Crystal  Symmetry  Case  measured  Theory  Calculated Eg [eV]
Fe3Co2Ni7  C2  +2% biaxial strain in the (001) plane  -  HSE06  0.00
tetragonal magnesium indium selenide  I-4, No. 82  -  -  HSE06  2.37
L12 Ni₃Ge  -  -  -  PBEsol+DMFT  0.00
tetragonal barium titanate  -  +5.4% shear, axes [100] and [001]  unstrained BaTiO3 (P4mm): band gap = 3.3 eV  GGA-PBEsol  1.96
orthorhombic Be₂ZnS₂Se  Cmc2₁, No. 36  -  -  HSE06  4.13
elpasolite Cs₂NaYBr₆  Fm-3m, No. 225  +1.6% biaxial strain parallel to (001), zero out-of-plane strain  -  PBE0@PBE  6.41
tetragonal RuFe₂ZnC  P4/mmm, No. 123  -  -  WC  0.00
cubic YGa₃  Pm-3m, No. 221  under biaxial strain of -3% in the (001) plane  -  r²SCAN  0.00
tetragonal lithium barium orthosilicate  I-42m, No. 121  under biaxial strain of +1% in the (100) plane  -  r²SCAN  5.37
monoclinic SOI₂  P2₁/m, No. 11  -  -  HSE06+D3(BJ)  2.04
rhombohedral HgPbF₆  R-3, No. 148  constrained to the HgRhF₆ lattice  -  HSE06  3.29
monoclinic Ca₂HgC₃N₆  C2/m, No. 12  -  -  r²SCAN  1.89
tetragonal TiTaNiGe₅  P4/mmm, No. 123  -  -  PBEsol+DMFT  0.00
rhombohedral InGaSSe  R3m, No. 160  under biaxial strain of -1.6% in the (0001) plane  -  LDA  0.76
rhombohedral C₃H₁₂AlN  R3m, No. 160  -  -  HSE06+D3(BJ)  6.68
B1 aluminum nitride  -  -1% strain applied along the [110] axis  unstrained AlN (wurtzite, P63mc): band gap = 6.2 eV (300 K, direct)  HSE06  6.08
triclinic C₆H₃I₂NSe₃  P-1, No. 2  -  -  evGW0@r2SCAN  1.80
orthorhombic Cu₂ZnSiS₂Se₂  Fmm2, No. 42  at 12 GPa  -  MS2  1.62
orthorhombic LiCuAg₂Cl₄  Fmm2, No. 42  -  -  DD-RSH-CAM  4.58
hexagonal BaSrNH  P6₃mc, No. 186  -  -  HSE06  2.42
tetragonal SbGaO₂Se  P4mm, No. 99  under biaxial strain of -1.5% in the (001) plane  -  r²SCAN  1.30
orthorhombic Si₇GeSn₆  Imm2, No. 44  -  -  HSE06  0.36
monoclinic Sc₂Sb₂Se₃Te₃  Pm, No. 6  at 1 GPa  -  LAK  0.45
CdSr2O3  C2/m  -  -  DD-RSH-CAM+SOC  4.79
monoclinic XeC₂O₄F₂  C2/m, No. 12  at 1.5 GPa  -  r2SCAN+D3(BJ)  3.89
MnAu5  Cmmm  -  -  HISS  0.00
La2CoGa8  P4/mmm  -1% uniaxial strain along [100]  -  optB88-vdW  0.00
orthorhombic Fe₂TlTe₃  Cmcm, No. 63  FM configuration  -  r²SCAN  0.00
ZrHg2Sb  I-4m2  -0.8% biaxial strain in the (001) plane  -  HSE06  0.00
orthorhombic MoPt₂  Immm, No. 71  under biaxial strain of -2% in the (010) plane  -  HSE06  0.00
rhombohedral CB₄Cl₆O  R3m, No. 160  at 1.5 GPa  -  HSE06+D3  5.32
SiSe2  P-3m1  -1% uniaxial strain along [11-20]  unstrained SiSe2 (phase not stated): band gap = 2.4 eV  r2SCAN+D3(BJ)  0.63